Computed values

| Compound | Symmetry | System | Method | Result |
|---|---|---|---|---|
| CaO$_{2}$ (calcium peroxide) | No. 15 | biaxially strained by -1.5% in the (001) plane | DFT (PBEsol) | computed bandgap 2.97 eV |
| AgLaBa$_{2}$F$_{8}$ | No. 139 | - | DFT (PBEsol) | Voigt–Reuss–Hill shear modulus 19.09 GPa; E$_{Hill}$ 52.06 GPa; C$_{11}$ 88.75 GPa; C$_{12}$ 48.22 GPa; C$_{13}$ 47.99 GPa |
| PdCu$_{5}$Ti$_{2}$ | No. 139 | - | DFT (PBEsol) | net spin moment 0.13 μB/atom |
| Pd5AgSe | P4/mmm | - | r2SCAN meta-GGA | ΔE$_{f}$ -0.15 eV atom⁻¹ |
| AlPtSr$_{2}$ | No. 160 | +2% [11-20] uniaxial strain | r2SCAN meta-GGA | electronic density of states near the Fermi level (within about 0.2 eV) 0.773 states/eV per atom; Fermi-surface average of v$_{F}$ 4.439 10⁵ m/s; uniaxial tensile stress (negative in compression) 0.527 GPa |
| ZnCdSnO$_{3}$ | No. 164 | - | vdW-DF2 | volume 14.4 Å^3/atom |
| GeNi3Si2 | P4mm | - | HSE06 hybrid DFT | computed bandgap 0.00 eV |
| BaSnF6 | Fm-3m | (001) biaxial strain, ε = +1.6% | r2SCAN meta-GGA | static dielectric constant 4.7 |